First-principles data

crystal & symmetry & functional & remark & E_form [eV per atom] \\
\hline
Ba2Ag2HfSe4S & Cm & DFT (PBEsol) & - & -1.28 \\
CuBaPO4 & I-4, #82 & HSE06 hybrid DFT & doubtful: it relaxed to a cell whose proportions differ from the given one's by over 8% & -2.32 \\